Simulation summary

aminated monoclinic HfO2(001) with 3.8 × 10¹⁴ cm⁻² bridging NH2 and 3.8 × 10¹⁴ cm⁻² bridging OH, Mo atom (in ClMoO2; bonded to 2 O and Cl, and to N and O of the surface) of the adsorbed product of the step N-H* + MoO2Cl2 → N-MoO2Cl* + HCl, θ = 0.95 nm⁻² by r²SCAN ΔSCF on r²SCAN+rVV10 geometries (remark: not checked against measurements; the surface is metastable, as it has a lower form; the product may have lower forms; less sure, as electrons probably drifted into a level that the hole pulls down; less sure for a transition metal in a compound) => Mo 3d5/2 core-level shift relative to Mo bonded to 2 O and 2 Cl in gas-phase MoO2Cl2 -3.14 eV, Mo 3d5/2 final-state shift with respect to Mo bonded to 2 O and 2 Cl in the free MoO2Cl2 molecule -1.82 eV
otherwise hydrogen-terminated Si(111) surface, band of the bend of SiH bonded to two Cl and Si (2 modes per cell) at the reacting site after the step SiHCl3(g) → SiHCl2* + Cl* (at two neighbouring top atoms (bare Si and bare Si)), 1.2 nm² supercell by DFT-PBEsol (remark: the product may have lower forms) => ω_harm (intensity-weighted mean) 724 cm-1
reaction Al(CH3CH(CH2)CH3)(Cp)* → Al(Cp)* + CH3CH(CH2)CH3* on Al/Cu-terminated η2-CuAl(001) (axes b < c < a) by optB88-vdW//rev-vdW-DF2 (remark: this method puts whole depositions too far uphill) => reaction energy at infinite separation of the adsorbed species -0.22 eV
intragranular diffusion of Ge in bulk Ir by DFT-PBEsol (remark: the same calculation in r2SCAN missed its lab check) => energy difference between substitutional Ge and the most stable state of Ge there 0.00 eV, energy of substitutional Ge paired with an Ir-site vacancy, relative to the lowest-energy Ge state there 1.55 eV
amorphous InGaZnO4 with 6.9 OH per nm², band of the O-H stretch of OH bonded to Ga (the higher in wavenumber of 2 such; one mode per cell) at the reacting site after the step O-GaMe2* + H2O → O-GaMe(OH)* + CH4 (earlier: GaMe3 binds at O-H and loses Me as CH4), 1.2 nm² cell by rev-vdW-DF2 (remark: one small patch, and a learned potential made the glass; the product may have lower forms) => mean internuclear distance r of the bonds taking part in the stretch 0.974 Å
hydrogen interstitial defect in a-In-Zn-O, In/Zn = 2/1, S5 (168-atom structural model) by r²SCAN + transition-state theory (remark: a learned potential made the glass; the activation energy is too high, to judge by measurements) => log10 D (cm²/s) at 100 °C, q = +1 -18.2, log10 D (cm²/s) at 200 °C, q = +1 -14.5, log10 D (cm²/s) at 300 °C, q = +1 -12.2, log10 D (cm²/s) at 400 °C, q = +1 -10.5
wurtzite aluminum nitride, aluminum–nitrogen divacancy (V(Al)–V(N)), N↑ − N↓ equivalent to 1 μB at q = -1 and 0 μB at q = -2 by DD-r²SCAN (remark: the carrier changes its orbital on the way; such barriers missed their lab check, and real ones can be far lower) => E_b,n (classical, CC diagram, q = -1 before capture) 1.06 eV, non-radiative electron-capture barrier by Marcus theory, starting from charge state -1 1.25 eV, hole capture barrier from Marcus theory (initial charge state -2) 0.90 eV
interstitial H near the interface of pseudomorphic Al0.5Ga0.5N on GaN(0001), 6.3 Å into the Al0.5Ga0.5N from interface 1, the Ga face, (0001), of GaN against Al0.5Ga0.5N, bonded to 1 Ga + 1 N at charge +1, bonded to 2 Al + 1 Ga at charge -1 by TASK (remark: one site in one model; a metastable level in HSE06; the H stays a proton, with its electrons on the stack's own atoms; its depth differs with its charge; the same calculation in HSE06 missed its lab check) => trap energy E_T − E_V for the 0/-1 transition, with respect to the GaN valence band 1.24 eV
Sb-site-doped InSb (F-43m) with 4.5×10²⁰ O atoms per cm³ (3.12% of that sublattice), neutral dopants in a periodic supercell, lattice constants fixed at the undoped r2SCAN+rVV10 values, without SOC by DFT-r2SCAN (remark: not checked against measurements; its carriers are neither clearly free nor bound; the conduction band edge is ill-defined) => ΔE_C on doping, lowest sublevel of the split edge -0.788 eV, Bloch spectral weight of the lowest-lying level of the split CB edge 47 %, doping-induced shift of the second-lowest level of the split conduction band edge 0.424 eV, unfolding weight of the second CBM sublevel in order of increasing energy 40 %, energy shift due to doping of the third-lowest-lying level of the split conduction band bottom 1.363 eV, third-lowest split CB-edge level spectral weight 8 %
SiO2 glass of ordinary density modelled by the bond-switching method, reaction Si-O + HCl → Si-Cl + H-O of one molecule with one Si-O bond, bond with min. E_TS among those tested by r²SCAN on r²SCAN+rVV10 geometries (remark: barely checked against measurements; the glass is a bond-switching model; probably about 0.2 eV too low, to judge by coupled cluster on molecules; the attacked bond doesn't fully break) => energy barrier relative to the most stable pre-reaction complex at the bond 0.60 eV
reaction Rh(MeCp)(chd)* → Rh(MeCp)* + chd* on Rh(100), chd: 1,3-cyclohexadiene by optB88-vdW//rev-vdW-DF2 (remark: the same calculation in rev-vdW-DF2 missed its lab check; an adsorbed state has a lower form, perhaps behind a barrier; the path may rise further; only an estimate, as no saddle converged) => forward activation barrier from the adsorbed reactant 0.56 eV
zircon-type ZrSiO4, P-on-Si substitution, charge 0, spin 1/2, about Cs symmetry, nucleus: P with 4 O at 1.52 to 1.55 Å, part of the defect, 3.69 Å from the atom with the most spin by DD-PBE0 on HSE06 geometries (remark: this charge is never the stable one; the isotropic part lacks core polarization) => isotropic component of the phosphorus-31 hyperfine tensor 1.83 MHz, dipolar ³¹P hyperfine coupling T (A∥ = A_iso + 2T) 2.62 MHz